DFT results

| Formula | Space group | Functional | Result |
|---|---|---|---|
| D022 HfAl3 | - | PBEsol | ω_log 23.2 meV; λ × mean-squared phonon energy 159 meV² |
| LaH | Fm-3m | PBEsol | ω_log 14.8 meV; λ × mean-squared phonon energy 202 meV² |
| HfTi2N3 | Immm | PBEsol | ω_log 29.9 meV; intrinsic London penetration depth 36 nm; ξ_clean 73 nm; spread of SC gap Δ(k) over the FS 45 %; λ × mean-squared phonon energy 1038 meV² |
| Zr4IrCu | I422 | PBEsol | ω_log 12.3 meV; intrinsic London penetration depth 91 nm; ξ_clean 28 nm; spread of SC gap Δ(k) over the FS 28 %; λ × mean-squared phonon energy 174 meV² |
| LaY | R-3m | PBEsol | ω_log 7.8 meV; intrinsic London penetration depth 77 nm; ξ_clean 38 nm; spread of SC gap Δ(k) over the FS 40 %; λ × mean-squared phonon energy 79 meV² |
| NiAs-type CuSn | - | PBEsol | ω_log 11.2 meV; λ × mean-squared phonon energy 59 meV² |
| LiTi2In3 | P4/mmm | PBEsol | ω_log 15.1 meV; λ × mean-squared phonon energy 118 meV² |
| YMgIr4 | F-43m | PBEsol | ω_log 9.0 meV; intrinsic London penetration depth 89 nm; ξ_clean 13 nm; spread of SC gap Δ(k) over the FS 41 %; λ × mean-squared phonon energy 156 meV² |
| Ti2Ag | I4/mmm | PBEsol | ω_log 16.4 meV; λ × mean-squared phonon energy 157 meV² |
| Nb2B2C | R-3m | PBEsol | ω_log 30.6 meV; intrinsic London penetration depth 42 nm; ξ_clean 47 nm; spread of SC gap Δ(k) over the FS 35 %; λ × mean-squared phonon energy 1362 meV² |
| Y2C2S | C2/m | PBEsol | ω_log 25.8 meV; intrinsic London penetration depth 50 nm; ξ_clean 583 nm; spread of SC gap Δ(k) over the FS 30 %; λ × mean-squared phonon energy 913 meV² |
| ScNb2Ru3 | P-3m1 | PBEsol | ω_log 16.6 meV; intrinsic London penetration depth 62 nm; ξ_clean 175 nm; spread of SC gap Δ(k) over the FS 100 %; λ × mean-squared phonon energy 180 meV² |